First-principles data

The reaction OH* + BuSH → SBu* + H2O (BuSH = butanethiol) on amorphous HfO2 with 6.7×10¹⁴ OH/cm² (10 Pa gas pressure, 1.19 nm² cell) was studied in transition-state theory on optB88-vdW//r²SCAN+rVV10 (remark: not checked against measurements; one patch of a glass that a learned potential made), where its Ea for desorption of the gaseous product (Arrhenius, 250 °C) equals 0.82 eV and its log10 k_des (k_des in s⁻¹) for the gaseous product at 250 °C equals 8.6.